DFT results

rutile SnO2 (P42/mnm), Cd on Sn's site, charge +1, spin 3/2, about C1 symmetry, nucleus: Sn with 6 O at 2.01 to 2.11 Å, 2.11 Å from the atom with the most spin, mean of 2 alike; r2SCAN on HSE06 geometries (remark: the isotropic part lacks core polarization); isotropic ¹¹⁹Sn hyperfine coupling a: 92.6 MHz; axial ¹¹⁹Sn hyperfine coupling b (A∥ = a + 2b): 1.44 MHz